DFT results

According to RPBE on rescaled r2SCAN geometries, interstitial H paired with F sitting off-centre in the Ru vacancy in Ru (P6_3/mmc) (96-site cell, pair separation 2.04 Å, no common host neighbours, F with 4 and H with 3 Ru neighbours) (remark: not checked against measurements; may include binding to the vacancy beside F; the interaction reaches far, so further shells and periodic images may matter) has a binding energy (positive if they attract) of 0.256 eV.

At the r2SCAN level, the W_Mo-C_i pair in Mo (Im-3m, cubic) (cell with 108 lattice sites, defect–defect distance 2.18 Å, 4 bridging host atoms, C 5-fold coordinated to Mo) (remark: not checked against measurements) shows a binding energy (positive if they attract) of -0.056 eV.